Calculated properties

β-Ga2O3 (C2/m, monoclinic), carbon interstitial defect, charge 0, at a 3-fold site of O, C1 symmetry, local vibrational mode: the highest of 2, mainly a stretch of O-C by PBEsol at r²SCAN's lattice (remark: its lab check passed, but had no case like this) -> harmonic wavenumber 1525 cm-1
a-InGaZnO4 cooled at a rate of 3 × 10¹² K/s, O atom (neighbours Ga at 1.89 Å (which has 4 O), Zn at 1.96 Å (4 O), Zn at 2.02 Å (4 O), Ga at 2.09 Å (3 O); 3.23 Å from the defect) at an O vacancy holding one H (charge -1; as H on metal; the missing O was bonded to 2 Ga and 1 Zn; nearest metals Ga at 1.6 Å, Zn at 1.7 Å, Ga at 2.1 Å, Ga at 3.1 Å and Zn at 3.5 Å) by r²SCAN (remark: not checked against measurements; a learned potential made the glass; it may ionize in a larger cell; metals trap two of the electrons, and in HSE06 such forms are almost never as stable as charge +1; without the cell's charged background, about 0.2 eV higher per unit of positive charge; with the core hole its sign may differ) -> initial-state O 1s binding-energy shift (relative to its element's mean in the defect-free film) 0.53 eV, initial-state O 1s binding-energy shift (relative to the same atom without the defect) -0.40 eV
Ge, selenium substitutional, charge +1, 1 unpaired electron by HSE (remark: from a small supercell, whose images affect the defect strongly) -> on-site force constant of Se (softest direction) 5.6 eV/Å², on-site force constant of Se (intermediate direction) 5.6 eV/Å², on-site force constant of Se (stiffest direction) 6.7 eV/Å²
silicon (100) surface in the 2×1 reconstruction with one chlorine atom bonded to each dimer atom, surface Si atom (bonded to Cl and 2 Si, and to O of the adsorbate; 1.9 Å below the adsorbate-free surface's top heavy atom) beside reacted butanal (inserted into a surface Si-Si bond), coverage 0.85 per nm² by PBEsol ΔSCF on r²SCAN+rVV10 geometries (remark: other products may be lower) -> core-level Si 2p3/2 binding energy (from the vacuum level of the adsorbate-free surface, calibrated to one measured line) 106.30 eV, core-level Si 2p3/2 binding-energy shift (relative to the substrate's own line) 1.29 eV
gas-phase dissociation CH2=CMeCOOMe → CH3C(CH2)CO + OCH3, parent molecule: methyl methacrylate by ωB97M-V//ωB97X-D3(BJ) (remark: not checked against measurements) -> bond dissociation energy at 0 K 4.16 eV
neutral F atom interacting with a neutral Re atom in vacuum, lowest electronic state found, relative to the separate atoms by scalar-relativistic LDA (remark: not checked against measurements; lacks spin-orbit coupling, which matters here) -> interaction energy (1.4 Å apart) 0.751 eV, interaction energy (1.5 Å apart) -2.572 eV, interaction energy (1.6 Å apart) -4.502 eV
amorphous form of In2O3, O atom (neighbours In at 2.11 Å (which has 5 O), In at 2.22 Å (6 O), In at 2.23 Å (6 O), In at 2.26 Å (6 O)), defect-free, quenched sample 1 by r²SCAN ΔSCF (remark: not checked against measurements; a learned potential made the glass) -> core-level O 1s binding-energy shift (relative to its element's mean in the defect-free film) -0.07 eV
amorphous Si3N4 with 4.3×10¹⁴ cm⁻² NH2 and 4.3×10¹⁴ cm⁻² NH, reaction Ru(tmm)(CO)3 → Ru(tmm)(CO)2* + CO (Ru(tmm)(CO)3 = tricarbonyl(trimethylenemethane)ruthenium) at a full inhibitor layer of benzoic acid (bound by PhCOOH + NH2* → C7H5O2* + NH3; 4.3 per nm²), less one molecule per cell,, 1.16 nm² cell, gas at 10 Pa by transition-state theory on HSE06-D3(BJ)//r²SCAN+rVV10 (remark: not checked against measurements; a higher saddle may lie on the way; from a constrained structure, not a true saddle; its edge-sharing tetrahedra may be unusually reactive; one patch of a glass that a learned potential made; the slab has a lower form; with estimated vibrations) -> log10 of the rate constant of the reaction from the adsorbed state in s⁻¹ (250 °C) -18.7
clean GaN(10-10), reaction Zn (adatom) + Ga (top layer) → Zn (top layer) + Ga (adatom) (an adatom's exchange into the top layer), 1.32 nm² cell by rev-vdW-DF2//r²SCAN+rVV10 (remark: not checked against measurements) -> reaction energy -0.17 eV
the gas-phase reaction AlH2I → AlH + HI by ωB97M-V (remark: this method missed its lab check on main-group barriers) -> activation enthalpy at 298 K (one step) 259.4 kJ/mol, activation entropy at 298 K and 1 bar (one step) 12 J/(mol K)
tausonite (SrTiO3), chlorine atom occupying an oxygen lattice site by HSE06 + a hydrogenic model with r²SCAN's band mass (remark: the host's gap is unsure; this method missed its lab check) -> transition level above valence band (+1/0) 3.33 eV, transition level below conduction band (+1/0) 0.00 eV
breaking of the Si-O bond in a cluster model of SiO2, Si(OSiH3)2(OCH3)-OSiH3, on reaction with HF in the aqueous phase, 3 further explicit waters, etchant at 1 mol/L, associative path by r²SCAN-D4/SMD//B3LYP-D4 (remark: this method missed its lab check; in ωB97M-V/SMD it lies below a neighboring minimum, so is no barrier from that side) -> Gibbs energy of the second transition state relative to the separated reactants (H transfer, 25 °C) 37.3 kJ/mol, Gibbs energy of the third transition state relative to the separated reactants (Si-O breaks, 25 °C) 46.1 kJ/mol
(110) surface of anatase (I41/amd) TiO2, with water at a chemical potential of -1.0 eV from a free molecule's energy at 0 K, lowest termination found by r²SCAN+rVV10 (remark: not checked against measurements) -> water coverage 3.9 H2O per nm²
isolated W adatom on Ta(110) whose top layer contains Si at a fraction of 1/4 by RPBE (remark: the same calculation in r2SCAN+rVV10 missed its lab check on metal adatoms; the adatom is metastable, as it's lower once it enters or rearranges the surface; the added element's arrangement is assumed) -> adsorption energy from the free atom (negative if bound) -6.373 eV
fluorinated monoclinic ZrO2(-111) surface at a F coverage of 18.0 nm⁻², reaction Zr* + PMe3(g) → Zr(PMe3)* at a top Zr atom (originally bonded to already come out onto the surface, 6.4 Å from its site, and has 6 F), in a rebuilt form of the surface, 1.33 nm² cell by rev-vdW-DF2//r²SCAN+rVV10 (remark: not checked against measurements; a state may be metastable; the surface has many rebuilt forms, and lower ones may exist; the surface is metastable, as it has a lower form) -> reaction energy of the ligand's uptake -1.05 eV
Zr2NiAs2 (P6_3/mmc, hexagonal), r2SCAN structure by PBEsol + Boltzmann transport with a constant relaxation time (remark: the same calculation in r2SCAN missed its lab check on Hall coefficients for a constant mean free path) -> ordinary weak-field Hall coefficient at 295 K (negative if electron-like) (field along a) -40.0 ×10⁻¹⁰ m³/C, ordinary weak-field Hall coefficient at 295 K (negative if electron-like) (field along c) -30.1 ×10⁻¹⁰ m³/C, ordinary weak-field Hall coefficient at 295 K (negative if electron-like) (averaged over directions) -36.7 ×10⁻¹⁰ m³/C
o-phase Hf0.5Zr0.5O2(100) on an amorphous SiO2 layer, mean line of the regular O atoms inside the amorphous SiO2 in a stack by HSE06 ΔSCF (remark: one small model of the interface; the alloy is an ordered stand-in; includes this model's interface dipole) -> core-level O 1s binding-energy shift (relative to the mean line inside the orthorhombic Hf0.5Zr0.5O2) 1.84 eV
near-interface O vacancy in a-Al2O3/β-Ga2O3(-201), 0.8 Å into the β-Ga2O3 from interface 2, at a site bonded to 3 Ga, Fermi level at the VBM of β-Ga2O3, against O2 molecules by HISS (remark: one site in one model; includes a wider rearrangement of the stack; not checked against measurements) -> formation energy (charge +2) -3.03 eV
C (Fd-3m, cubic), molybdenum interstitial defect, with the pure elements as reservoirs by rev-vdW-DF2 with HSE06 band edges (remark: a lower state may be missing; not converged with the cell's size; not checked against measurements) -> formation energy with Fermi level in mid gap 19.03 eV, most stable charge with Fermi level in mid gap 0.00 e
gaseous YO(OH), name: hydroxooxoyttrium by ωB97X-D3(BJ) -> shortest Y-O distance (center to ligand) 1.818 Å, longest Y-O distance (center to ligand) 2.066 Å, O-Y-O angle 119 degrees
gas-phase reaction CH3CH2OH + Si(O)(OSiH3)2 → Si(OH)(OSiH3)2(OCH2CH3), second reactant: a molecular model of a silanone, which is an Si=O; surface modeled: silica by CCSD(T)//ωB97X-D3(BJ) (remark: not checked against measurements) -> reaction enthalpy at 298 K -304.6 kJ/mol
NiAl(110) surface carrying 13.0 adsorbed oxygen atoms per nm², with no adsorbates beforehand, removal of one surface atom as AlO(g), 0.92 nm² cell by RPBE//r²SCAN+rVV10 (remark: not checked against measurements; a rebuilt layer, which a real surface needn't reach; an upper bound; r2SCAN+rVV10's magnetism here may be an artefact) -> removal energy (at the easiest site found, with any ligands taken from the surface) 6.00 eV
Ag (Fm-3m), Cu on Ag's site by RPBE (remark: the same calculation in PBEsol missed its lab check) -> isotropic principal value of the elastic dipole (positive if it expands the crystal) -2.7 eV
IrCl⁺ formation from gaseous IrOCl⁺ by neutral loss of O by ωB97M-V//ωB97X-D3(BJ) (remark: not checked against measurements; unsure, as CCSD(T) disagrees) -> dissociation energy at 0 K 3.88 eV